First-principles data

[PBEsol] Al substituting for Co at the Σ11 (113)[1-10] symmetric tilt grain boundary in fluorite CoSi2, 1.07 solute atoms per nm² (remark: not checked against measurements): lowest segregation energy relative to the same kind of site in bulk CoSi₂ (negative if bound) = -0.92 eV